Simulation summary

With PBEsol on HSE06 geometries, we obtain for Hf on the Al site neighboring Zn on the Al site in sapphire (aluminum(III) oxide) (charge -1, spin 1/2, about C1 symmetry, nucleus: Al with 6 O at 1.78 to 2.01 Å, 3.63 Å from the atom with the most spin) (remark: the isotropic part lacks core polarization) a ²⁷Al isotropic hyperfine coupling constant of 61.6 MHz and a ²⁷Al anisotropic hyperfine constant b (A∥ = a + 2b) of 1.28 MHz.
With DFT-HSE06, we obtain for C on the N site neighboring Sc on the Al site in aluminium nitride (charge 0, spin 1/2, about C3v symmetry, nucleus: Al with 4 N at 1.90 to 1.91 Å, 2.84 Å from the atom with the most spin) (remark: the isotropic part lacks core polarization) a ²⁷Al isotropic hyperfine coupling constant of 1.00 MHz and a ²⁷Al anisotropic hyperfine constant b (A∥ = a + 2b) of 0.37 MHz.
With DFT-HSE06, we obtain for Al on Si's site next to vanadium (V, which isn't a vacancy) on Si's site in 4H-SiC [P63mc] (4H polytype, charge -1, spin 1/2, on the hexagonal site of Si and the quasi-cubic site of Si, about Cs symmetry, nucleus: Al with 4 C at 1.97 to 2.00 Å, part of the defect, 3.09 Å from the atom with the most spin) (remark: the isotropic part lacks core polarization) a ²⁷Al isotropic hyperfine coupling constant of -1.91 MHz and a ²⁷Al anisotropic hyperfine constant b (A∥ = a + 2b) of -0.70 MHz.